Li3LaSb2 (P-3m1, #164); r²SCAN; energy of formation -1.03 eV/atom
Na2Mn3Cl8 (C2/m, #12); r2SCAN+U; distance to the next valence band of its spin 0.00 eV
Ca4In3Ge4 (C2/m, #12); r²SCAN; shear modulus 28.0 GPa; Young's modulus 70.5 GPa; Poisson ratio 0.26; density 4.92 g/cm³; hydrostatic bulk modulus 49.2 GPa; universal anisotropy index 0.21
Pd2Ag3Au6 (C2/m, #12); r²SCAN; energy of formation -0.10 eV/atom